Calculations on Pt2NiPdAu2Ga2 (P4mm) with r²SCAN+rVV10 (remark: doubtful: it includes the strain energy of another functional's geometry) yield an E_mix (ref. PtPdAuGa and PtNiAuGa, both P4mm) of 18.35 meV per atom. With LDA, we obtain for Ga4Au4PdNi3Pt4 (I4mm) (remark: doubtful: it includes the strain energy of another functional's geometry) an E_mix (ref. PtPdAuGa and PtNiAuGa, both P4mm) of 11.60 meV per atom.